compound & space group & method & remark & ΔH$_{f}$ [eV/atom] \\
\hline
Au2Cu3NiIn2 & Amm2 & DFT (LDA) & doubtful: it includes the strain energy of another functional's geometry & 0.0 \\
LiMgFeO3 & Imm2 & DFT-HSE06 & doubtful: it includes the strain energy of another functional's geometry & -2.2 \\
SnCd$_{4}$Se$_{2}$Te$_{3}$ & #166 & PET-OMat-S (machine-learned potential) & - & -0.3 \\
Ba$_{2}$KO$_{6}$Br & #148 & WC & - & -1.4 \\
Cu$_{3}$RuCa$_{2}$O$_{6}$ & #12 & MACE-MPA-0 (machine-learned potential) & - & -1.6 \\
SmMnGe & P4/nmm & PET-OMat-S (machine-learned potential) & - & -0.5 \\
SnMgS$_{3}$ & #15 & DFT-r2SCAN & - & -0.9 \\
BaGeBr$_{6}$ & #225 & DFT-PBEsol & - & -1.1 \\
Pd$_{3}$PtFe$_{4}$ & #123 & MS1 & doubtful: it includes the strain energy of another functional's geometry & -0.2 \\
TiHfN$_{2}$H$_{2}$ & #99 & MACE-MPA-0 (machine-learned potential) & - & -0.9 \\
Si$_{2}$CSn & #25 & DFT-PBEsol & - & 0.7 \\
InNi$_{6}$Sb & #123 & DFT-PBEsol & - & -0.2 \\
Zn$_{3}$Mg$_{2}$S$_{5}$ & #119 & PBEsol+D3(BJ) & - & -1.2 \\
Rh$_{3}$IrZr$_{4}$As$_{4}$ & #215 & vdW-DF-cx & doubtful: it includes the strain energy of another functional's geometry & -1.0 \\
Ni$_{2}$Co$_{2}$RuSi$_{10}$ & #160 & DFT (LDA) & - & -0.5 \\
Al$_{2}$BNP$_{2}$ & #8 & RPA@r2SCAN & - & -0.7 \\
Pb10SSeTe8 & C2/m & DFT-r2SCAN & doubtful: it includes the strain energy of another functional's geometry & -0.5 \\
In2TaNbO8 & P2 & DFT-PBEsol & - & -2.4 \\
Zr4CoPt3Ge4 & Pm & DFT (LDA) & doubtful: it includes the strain energy of another functional's geometry & -1.0 \\
K$_{2}$CP$_{2}$ & #139 & DFT-PBEsol & - & 0.0 \\
Cd$_{2}$MgSSe$_{2}$ & #156 & RPA@r2SCAN & - & -1.0 \\
YNb2Ru3 & P4/mmm & DFT-PBEsol & - & -0.3 \\
VS$_{3}$ & #63 & HSE06+D3(BJ) & not the ground state; doubtful: a missing or small moment may come from starting with too little spin, or none & -0.8 \\
TiInCu$_{2}$NaSe$_{4}$ & #111 & vdW-DF-cx & doubtful: it includes the strain energy of another functional's geometry & -0.6 \\
RuHf$_{3}$ & #223 & DFT-HSE06 & doubtful: it includes the strain energy of another functional's geometry & -0.1 \\
HAlS$_{2}$ & #31 & MACE-MPA-0 (machine-learned potential) & doubtful: it includes the strain energy of another functional's geometry & -0.7 \\
PbNa$_{2}$SiSe$_{4}$ & #121 & MS2 & doubtful: it includes the strain energy of another functional's geometry & -0.8 \\
HfZr2NiSi4 & Pm & DFT-PBEsol & - & -0.7 \\
Ti2AuAg & Pmma & DFT (LDA) & doubtful: it includes the strain energy of another functional's geometry & -0.3 \\
Sc3Te2Se2 & C2/m & mBEEF & - & -1.6 \\
Cu$_{4}$IrNb & #216 & MS1 & - & -0.2 \\
W2VSnSe8 & P3m1 & rev-vdW-DF2 & - & -0.3 \\